Calculated properties

formula & symmetry & functional & result \\
\hline
U$_3$Fe$_3$Sb$_4$ & #220 & r²SCAN+rVV10 & largest atomic magnetic moment 2.47 μB; J$_s$ 0.00 T; magnitude of the spin polarisation of the Fermi-level density of states 100 % \\
LaRu$_3$Ge$_2$ & #191 & r2SCAN meta-GGA & largest atomic magnetic moment 0.33 μB; J$_s$ 0.00 T; magnitude of the spin polarisation of the Fermi-level density of states 0.0 %; energy by which FM order is favored over the best competing order -1 meV per magnetic atom \\